First-principles data

1. Ta2N (P-31m), vacancy-assisted Mo migration, on Ta's site, paired with a vacancy of Ta: r2SCAN (remark: not checked against measurements; activation energies built on it missed their lab check) barrier to migration parallel to the (001) plane 3.65 eV, upper bound on the 3D migration barrier 4.41 eV, peak energy of the highest impurity–vacancy exchange step, measured from the most strongly bound impurity–vacancy pair 3.41 eV
2. structural model 3 of the Si(001)/SiO2 interface, Si dangling bond (backed by three Si, a model of the Pb1 centre) near the interface, 1.0 Å into the Si from interface 1, total charge 0, reaction: Si-H → bare Si + H in a nearby bond: r2SCAN (remark: one path at one site in one model; only H's modes are counted; the same calculation in HSE06 missed its lab check) zero-point energy correction to the forward activation energy, with hydrogen -0.065 eV, zero-point vibrational energy (ZPVE) correction to the forward barrier height, deuterium case -0.046 eV, zero-point correction to the reverse barrier with hydrogen -0.050 eV, change in reverse barrier height due to zero-point energy, D case -0.035 eV, ZPE correction to the reaction energy (H) -0.016 eV, reaction ZPE change, products minus reactants, with D -0.011 eV
3. a-InGaZnO (In:Ga:Zn = 3:1:2), O atom (neighbours Ga at 1.83 Å (which has 4 O), Ga at 2.02 Å (4 O), Zn at 2.12 Å (4 O), In at 2.14 Å (5 O); 1.69 Å from the defect) at an O vacancy (charge +2; the missing O was bonded to 1 In, 1 Ga and 2 Zn; nearest metals Ga at 1.9 Å, In at 2.4 Å, Zn at 2.4 Å, Zn at 2.9 Å and Zn at 3.0 Å): r²SCAN with a full core hole (remark: such values missed their lab check; a learned potential made the glass; includes a lasting rearrangement of the glass) oxygen K-edge absorption threshold shift ΔE relative to the same atom in the absence of the defect 0.51 eV, O K-edge XAS spectral centroid relative to that of the same atom in the absence of the defect 0.34 eV
4. zinc-blende AlAs (F-43m), interstitial Mg: r2SCAN (remark: the guest may have taken a host atom's site) Bader charge on Mg for defect charge state q = 0 1.58 e
5. OH-terminated amorphous SiO2 (4.1 OH nm⁻²), band of the twist of SiH2 bonded to I and O (one mode per cell) at the reacting site after the step O-H* + SiH2I2 → O-SiH2I* + HI, 1.5 nm² cell: r²SCAN+rVV10 (remark: such values missed their lab check in r2SCAN+rVV10; one small patch, and a learned potential made the glass; the product may have lower forms) harmonic vibrational frequency 745 1/cm, harmonic frequency with H replaced by D 552 1/cm
6. amorphous Si3N4 with 4.3×10¹⁴ cm⁻² NH2 and 4.3×10¹⁴ cm⁻² NH, reaction N-H* + Ru(EtCp)2 → N-Ru(EtCp)* + EtCpH (Ru(EtCp)2 = bis(ethylcyclopentadienyl)ruthenium), 1.16 nm² cell, gas at 10 Pa: transition-state theory on r²SCAN+rVV10 (remark: this method missed its lab check on sticking probabilities; a higher saddle may lie on the way; a lower path may exist; crowded by its periodic images; its edge-sharing tetrahedra may be unusually reactive; one patch of a glass that a learned potential made; the slab has a lower form) log10 of the net rate per site in s⁻¹ at 150 °C, ignoring competing reactions -20.0, log10 of the net rate per site in s⁻¹ at 250 °C, ignoring competing reactions -16.4, log10 of the net rate per site in s⁻¹ at 350 °C, ignoring competing reactions -14.0, log10 of the net rate per site in s⁻¹ at 450 °C, ignoring competing reactions -12.2
7. gas-phase reaction Hf(CF3)(OMe)3 → Hf(CF3)(OMe)2 + OMe: a collision-limit estimate on ωB97M-V//PBE0-D3(BJ) (remark: not checked against measurements; a species has a lower, rearranged form) log10 of the upper limit to the high-pressure-limit rate constant (s⁻¹) at 200 °C -36.9, log10 of the upper limit to the high-pressure-limit rate constant (s⁻¹) at 300 °C -26.9, log10 of the upper limit to the high-pressure-limit rate constant (s⁻¹) at 400 °C -19.8
8. clean Si0.5Ge0.5(001)-2×1, band of the antisymmetric As-H stretch of AsH2 bonded to Si (one mode per cell) at the reacting site after the step AsH3(g) → AsH2* + H* (at the two atoms of one dimer (bare Si and bare Si)), 2.5 nm² cell: rev-vdW-DF2 (remark: the product may have lower forms) harmonic vibrational frequency 2062 1/cm
9. dissociative attachment of a free electron to BF2Br (gas phase, products BFBr⁻ and F): B2GP-PLYP-D3(BJ)//ωB97X-D3(BJ) (remark: not checked against measurements) 0 K thermochemical threshold energy 5.57 eV
10. bare platinum(111), reaction MoCl5 → MoCl4* + Cl* at a full inhibitor layer of trimethoxy(propyl)silane (bound by Si(nPr)(OMe)3 → SiC6H15O3* + ½ H2; 1.8 per nm²), 1.67 nm² cell: r²SCAN+rVV10 (remark: not checked against measurements; the inhibitors move aside, over an unknown barrier) ΔE, separated reactants → adsorbed products -2.30 eV
11. a-Al2O3 with a surface OH coverage of 7.2 per nm², reaction WF6 → WF5* + F* at a full inhibitor layer of bis(dimethylamino)dimethylsilane (bound by SiMe2(NMe2)2 + H* → SiC4H12N* + C2H7N; 1.8 per nm²), less one molecule per cell,, 1.11 nm² cell: r²SCAN+rVV10 (remark: not checked against measurements; one patch of a glass that a learned potential made; other bonds change too; the slab has a lower form) ΔE, separated reactants → adsorbed products -2.01 eV
12. the gas-phase reaction [Ge(OiPr)2]2 → 2 Ge(OiPr)2: a collision-limit estimate on ωB97M(2)//PBE0-D3(BJ) (remark: not checked against measurements) log10 of the upper limit to the high-pressure-limit rate constant (s⁻¹) at 200 °C 10.1, log10 of the upper limit to the high-pressure-limit rate constant (s⁻¹) at 300 °C 12.0